Simulation summary

Task: estimate the r2SCAN+rVV10 result for a (001)-oriented ferroelectric PbZr$_{0.5}$Ti$_{0.5}$O$_{3}$ film (P4mm) sandwiched between short-circuited iridium-terminated IrAl(001) electrodes (17 cation planes thick, ending in PbO, ordered alloy, CsCl-type IrAl strained to fit the film, abrupt single-domain model, at the interface that the polarization points away from) (remark: not checked against measurements; the electrode is strained by up to 5.7%).
Answer: areal density of contacts between oxygen in the film and iridium in the electrode 6.3 per nm², minimum d(O–Ir) across the interface (film O, electrode Ir) 1.92 Å, average contact length d$_{avg}$ from oxygen in the film to iridium in the electrode 1.95 Å, areal density of contacts between lead in the film and iridium in the electrode 6.3 per nm², minimum d(Pb–Ir) across the interface (film Pb, electrode Ir) 2.66 Å and average contact length d$_{avg}$ from lead in the film to iridium in the electrode 2.66 Å